First-principles data

Compound & Symmetry & Theory & Remark & Result \\
\hline
Cd$_3$Zn$_3$S$_2$Te$_4$ & P3m1, trigonal & Stillinger-Weber (force field) & without LO-TO splitting & highest-frequency Γ mode without LO–TO splitting 390 cm-1 \\
PdAuCuSn$_2$ & P3m1, trigonal & HSE06 & - & formation energy per atom -0.26 eV atom⁻¹ \\
CN & Pnnm, orthorhombic & mBJ & - & theoretical E$_g$ (direct) 5.539 eV \\
AgInSnTe4 & I-4 & LDA & - & harmonic mean of the directional hole effective masses 0.092 m0; VRH shear modulus G 16.82 GPa; modulus of elasticity (Hill average) 43.14 GPa; elastic constant C$_{11}$ 46.86 GPa; elastic constant C$_{12}$ 26.44 GPa \\